First-principles data

We ran HSE06 on r²SCAN geometries on an O atom (bonded to 2 Ga and 1 Zn; 3.00 Å from the defect) at an O vacancy (charge 0; the missing O was bonded to 1 In, 1 Ga and 2 Zn; nearest metals Ga at 1.5 Å, Zn at 1.7 Å, In at 2.3 Å, Zn at 2.6 Å and Zn at 3.3 Å) in amorphous-phase InGaZnO₄ (remark: such values missed their lab check; a learned potential made the glass) and found that its electric quadrupole coupling constant C_Q of the O-17 nucleus is 6.23 MHz.